Calculated properties

hexagonal YFO in P63/mmc, hexagonal / a test of r2SCAN+U's magnetic order (no splitting calculated) / average altermagnetic spin splitting (HSE06): 0.000 eV
vanadium phosphorus triselenide (VPSe3) in Cmc21, orthorhombic / a study of an altermagnet's splitting in HSE06 (with r2SCAN's k-mesh correction) (remark: from a coarse k-mesh) / average altermagnetic spin splitting (HSE06): 0.007 eV
FeClF2 in P4/mmm / a test of r2SCAN+U's magnetic order (no splitting calculated) / average altermagnetic spin splitting (HSE06): 0.000 eV
trivanadium pentoxide (V3O5) in Cc, monoclinic / a test of r2SCAN+U's magnetic order (no splitting calculated) / average altermagnetic spin splitting (HSE06): 0.000 eV
Ca2GdRuO6 in C2/m / a test of r2SCAN's magnetic order (no splitting calculated) / average altermagnetic spin splitting (HSE06): 0.000 eV
Ni3O4 in Cmmm, orthorhombic / a test of r2SCAN+U's magnetic order (no splitting calculated) / average altermagnetic spin splitting (HSE06): 0.000 eV
MnCaF5 in C2/c, monoclinic / a study of an altermagnet's splitting in HSE06 (with r2SCAN+U+rVV10's k-mesh correction) / average altermagnetic spin splitting (HSE06): 0.005 eV
MoNbBa2O6 in P42/mmc, tetragonal / a study of an altermagnet's splitting in HSE06 (with r2SCAN+U's k-mesh correction) (remark: from a coarse k-mesh) / average altermagnetic spin splitting (HSE06): 0.062 eV
Cr2NaO5 in C2/c, monoclinic / a test of r2SCAN+U's magnetic order (no splitting calculated) / average altermagnetic spin splitting (HSE06): 0.000 eV
Cu3Ca2O4Cl2 in I4/mmm, tetragonal / a study of an altermagnet's splitting in HSE06 (with r2SCAN's k-mesh correction) (remark: from a coarse k-mesh) / average altermagnetic spin splitting (HSE06): 0.035 eV
SrCu2ZnO4 in I4mm / a study of an altermagnet's splitting in HSE06 (with r2SCAN's k-mesh correction) / average altermagnetic spin splitting (HSE06): 0.250 eV
trirutile cobalt(II) tantalate / a test of r2SCAN+U's magnetic order (no splitting calculated) / average altermagnetic spin splitting (HSE06): 0.000 eV
RbIrTaO6 in Imm2 / a test of r2SCAN+rVV10's magnetic order (no splitting calculated) / average altermagnetic spin splitting (HSE06): 0.000 eV
manganese(III) arsenate (MnAsO4) in C2/c, monoclinic / a test of r2SCAN+U's magnetic order (no splitting calculated) / average altermagnetic spin splitting (HSE06): 0.000 eV
La2NiFeO6 in P21/c / a test of r2SCAN+U's magnetic order (no splitting calculated) / average altermagnetic spin splitting (HSE06): 0.000 eV
Li2MnFeO4 in C2/c / a study of an altermagnet's splitting in HSE06 (with PBE+U's k-mesh correction) / average altermagnetic spin splitting (HSE06): 0.081 eV
CsVF4 in P4/mmm / a test of r2SCAN+U's magnetic order (no splitting calculated) / average altermagnetic spin splitting (HSE06): 0.000 eV
strontium copper borate (SrCu2(BO3)2) in I-42m, tetragonal / a study of an altermagnet's splitting in HSE06 (with r2SCAN's k-mesh correction) (remark: from a coarse k-mesh) / average altermagnetic spin splitting (HSE06): 0.005 eV
orthorhombic perovskite scandium chromite / a study of an altermagnet's splitting in HSE06 (with r2SCAN+rVV10's k-mesh correction) (remark: from a coarse k-mesh) / average altermagnetic spin splitting (HSE06): 0.033 eV
chromous oxide (CrO) in P42/mmc, tetragonal / a test of r2SCAN+U's magnetic order (no splitting calculated) / average altermagnetic spin splitting (HSE06): 0.000 eV
FeCuI4 in I-4, tetragonal / a test of r2SCAN+rVV10's magnetic order (no splitting calculated) / average altermagnetic spin splitting (HSE06): 0.000 eV
MnCuLiS2 in Fdd2, orthorhombic / a study of an altermagnet's splitting in HSE06 (with r2SCAN's k-mesh correction) (remark: from a coarse k-mesh) / average altermagnetic spin splitting (HSE06): 0.079 eV
Ni2MgO4 in Imma, orthorhombic / a study of an altermagnet's splitting in HSE06 (with r2SCAN's k-mesh correction) (remark: from a coarse k-mesh) / average altermagnetic spin splitting (HSE06): 0.061 eV
Cu4Cs2ClF11 in C2, monoclinic / a study of an altermagnet's splitting in HSE06 (with r2SCAN's k-mesh correction) (remark: from a coarse k-mesh) / average altermagnetic spin splitting (HSE06): 0.263 eV
Fe3Li2SbO8 in Cc, monoclinic / a test of r2SCAN+U's magnetic order (no splitting calculated) / average altermagnetic spin splitting (HSE06): 0.000 eV
OsGaSrO5 in C2/c, monoclinic / a test of r2SCAN's magnetic order (no splitting calculated) / average altermagnetic spin splitting (HSE06): 0.000 eV
MnFeF6 in P21/c / a test of r2SCAN+U's magnetic order (no splitting calculated) / average altermagnetic spin splitting (HSE06): 0.000 eV
Ni2Mg3O6 in C2, monoclinic / a study of an altermagnet's splitting in HSE06 (with r2SCAN's k-mesh correction) (remark: from a coarse k-mesh) / average altermagnetic spin splitting (HSE06): 0.061 eV
manganese diiodide (MnI2) in Pnma, orthorhombic / a study of an altermagnet's splitting in HSE06 (with r2SCAN+U+rVV10's k-mesh correction) / average altermagnetic spin splitting (HSE06): 0.018 eV
FeMn2Cl6 in Pbcn, orthorhombic / a study of an altermagnet's splitting in HSE06 (with r2SCAN+U's k-mesh correction) (remark: from a coarse k-mesh) / average altermagnetic spin splitting (HSE06): 0.005 eV
FeNiAgF6 in P42nm, tetragonal / a test of r2SCAN+U's magnetic order (no splitting calculated) / average altermagnetic spin splitting (HSE06): 0.000 eV
CrScS3 in Pnma, orthorhombic / a test of r2SCAN's magnetic order (no splitting calculated) / average altermagnetic spin splitting (HSE06): 0.000 eV